With DFT-PBEsol, we obtain for WMoCuAl5 intermetallic in #123 a lowest optical phonon at the zone centre (negative if imaginary) of 97.18 cm⁻¹.